Calculated properties

Formula & Symmetry & Case & Method & Result \\
\hline
Sr2Fe2OS2F2 & I4/mmm & at 300 K & DFT-r2SCAN & v_median of heat carriers along the axis of smallest κ 2.4 km/s; median relaxation time τ of the heat carriers in the most thermally resistive direction 13 ps \\
Al₄Zr₃C₆ & R3̄m, #166 & temperature: 600 K & DFT-r2SCAN & v_median of heat carriers along the axis of smallest κ 2.8 km/s; median relaxation time τ of the heat carriers in the most thermally resistive direction 7.5 ps \\
PtMgTeO₆ & P3̄1c, #163 & temperature: 600 K & DFT-r2SCAN & v_median of heat carriers along the axis of smallest κ 1.8 km/s; median relaxation time τ of the heat carriers in the most thermally resistive direction 6.7 ps \\
CsGa3(SeO3)2F6 & P63mc & at 600 K & DFT-r2SCAN & v_median of heat carriers along the axis of smallest κ 1.4 km/s; median relaxation time τ of the heat carriers in the most thermally resistive direction 8.6 ps \\
GdRbTe₄ & P4/nbm, #125 & temperature: 300 K & r2SCAN+rVV10 & median group velocity v_g of the heat carriers in the direction of maximum thermal conductivity 1.5 km/s; median relaxation time of heat-carrying phonons along the highest-κ direction 9.8 ps \\
P-phase MoCu₂S₄ & - & temperature: 300 K & r2SCAN+rVV10 & v_median of heat carriers along the axis of smallest κ 1.3 km/s; median relaxation time τ of the heat carriers in the most thermally resistive direction 34 ps \\
CrCuSrS₃ & Cmcm, #63 & temperature: 300 K & DFT-r2SCAN & v_median of heat carriers along the axis of smallest κ 2.0 km/s; median relaxation time τ of the heat carriers in the most thermally resistive direction 7.5 ps \\
In₃PS₃ & Pmn2₁, #31 & temperature: 600 K & r2SCAN+rVV10 & v_median of heat carriers along the axis of smallest κ 1.4 km/s; median relaxation time τ of the heat carriers in the most thermally resistive direction 8.9 ps \\
CoTeSe2 & P21/m & at 300 K & r2SCAN+rVV10 & median group velocity v_g of the heat carriers in the direction of maximum thermal conductivity 1.6 km/s; median relaxation time of heat-carrying phonons along the highest-κ direction 2.6 ps \\
CuBaTe₂O₇ & Ama2, #40 & temperature: 300 K & DFT-r2SCAN & median group velocity v_g of the heat carriers in the direction of maximum thermal conductivity 2.2 km/s; median relaxation time of heat-carrying phonons along the highest-κ direction 9.7 ps \\
YbCuW2O8 & P2/c & at 300 K & DFT-r2SCAN & median group velocity v_g of the heat carriers in the direction of maximum thermal conductivity 1.5 km/s; median relaxation time of heat-carrying phonons along the highest-κ direction 2.6 ps \\
AlAuSe₂ & Ibam, #72 & temperature: 600 K & r2SCAN+rVV10 & median group velocity v_g of the heat carriers in the direction of maximum thermal conductivity 1.7 km/s; median relaxation time of heat-carrying phonons along the highest-κ direction 3.1 ps \\
SrAl2Te4 & P4/nbm & at 600 K & r2SCAN+rVV10 & median group velocity v_g of the heat carriers in the direction of maximum thermal conductivity 1.5 km/s; median relaxation time of heat-carrying phonons along the highest-κ direction 5.9 ps \\
Sr3MnAs3 & Pnma & at 300 K & r2SCAN+rVV10 & median group velocity v_g of the heat carriers in the direction of maximum thermal conductivity 1.5 km/s; median relaxation time of heat-carrying phonons along the highest-κ direction 6.4 ps \\
epsilon-InSe & - & temperature: 600 K & r2SCAN+rVV10 & median group velocity v_g of the heat carriers in the direction of maximum thermal conductivity 1.3 km/s; median relaxation time of heat-carrying phonons along the highest-κ direction 18 ps \\
GaFeCaO₄ & Cmcm, #63 & temperature: 600 K & r2SCAN+U & v_median of heat carriers along the axis of smallest κ 2.3 km/s; median relaxation time τ of the heat carriers in the most thermally resistive direction 4.9 ps \\
LaAs₂P₃ & P2₁/m, #11 & temperature: 300 K & DFT-r2SCAN & v_median of heat carriers along the axis of smallest κ 1.0 km/s; median relaxation time τ of the heat carriers in the most thermally resistive direction 7.7 ps \\
GeS & P2₁/m, #11 & temperature: 300 K & r2SCAN+rVV10 & v_median of heat carriers along the axis of smallest κ 1.4 km/s; median relaxation time τ of the heat carriers in the most thermally resistive direction 22 ps \\
YOS & Cmce, #64 & temperature: 600 K & DFT-r2SCAN & median group velocity v_g of the heat carriers in the direction of maximum thermal conductivity 2.8 km/s; median relaxation time of heat-carrying phonons along the highest-κ direction 1.1 ps \\
Al₄P₆S₁₈ & C2, #5 & temperature: 300 K & r2SCAN+rVV10 & median group velocity v_g of the heat carriers in the direction of maximum thermal conductivity 3.7 km/s; median relaxation time of heat-carrying phonons along the highest-κ direction 17 ps \\
AuF & P2₁/m, #11 & temperature: 300 K & r2SCAN+rVV10 & median group velocity v_g of the heat carriers in the direction of maximum thermal conductivity 2.0 km/s; median relaxation time of heat-carrying phonons along the highest-κ direction 12 ps \\
BaYCuTe3 & Cmcm & at 300 K & r2SCAN+rVV10 & median group velocity v_g of the heat carriers in the direction of maximum thermal conductivity 1.4 km/s; median relaxation time of heat-carrying phonons along the highest-κ direction 9.5 ps \\
InSiS3 & C2/m & at 300 K & r2SCAN+rVV10 & v_median of heat carriers along the axis of smallest κ 1.6 km/s; median relaxation time τ of the heat carriers in the most thermally resistive direction 29 ps \\
AuKO₂ & Pmmm, #47 & temperature: 600 K & DFT-r2SCAN & v_median of heat carriers along the axis of smallest κ 1.3 km/s; median relaxation time τ of the heat carriers in the most thermally resistive direction 2.0 ps \\
Sc4Te5S & C2/m & at 600 K & r2SCAN+rVV10 & v_median of heat carriers along the axis of smallest κ 1.4 km/s; median relaxation time τ of the heat carriers in the most thermally resistive direction 12 ps \\
MnC₂O₆ & P2₁/c, #14 & temperature: 300 K & r2SCAN+U & median group velocity v_g of the heat carriers in the direction of maximum thermal conductivity 3.3 km/s; median relaxation time of heat-carrying phonons along the highest-κ direction 7.3 ps \\
InP₂S₆ & R3, #146 & temperature: 600 K & r2SCAN+rVV10 & median group velocity v_g of the heat carriers in the direction of maximum thermal conductivity 1.9 km/s; median relaxation time of heat-carrying phonons along the highest-κ direction 7.2 ps \\
monoclinic CrCl₃ & - & temperature: 300 K & r2SCAN+U+rVV10 & median group velocity v_g of the heat carriers in the direction of maximum thermal conductivity 2.4 km/s; median relaxation time of heat-carrying phonons along the highest-κ direction 9.7 ps \\
RhMnSe₂ & Pmm2, #25 & temperature: 300 K & r2SCAN+rVV10 & median group velocity v_g of the heat carriers in the direction of maximum thermal conductivity 1.5 km/s; median relaxation time of heat-carrying phonons along the highest-κ direction 13 ps \\
beta′-MoO3 & P21/c & at 300 K & DFT-r2SCAN & v_median of heat carriers along the axis of smallest κ 2.0 km/s; median relaxation time τ of the heat carriers in the most thermally resistive direction 3.4 ps \\
Al₂CaTe₄ & P4/nbm, #125 & temperature: 600 K & r2SCAN+rVV10 & median group velocity v_g of the heat carriers in the direction of maximum thermal conductivity 1.6 km/s; median relaxation time of heat-carrying phonons along the highest-κ direction 3.6 ps \\
Al₂Se₃ & P3m1, #156 & temperature: 600 K & r2SCAN+rVV10 & median group velocity v_g of the heat carriers in the direction of maximum thermal conductivity 2.1 km/s; median relaxation time of heat-carrying phonons along the highest-κ direction 5.2 ps \\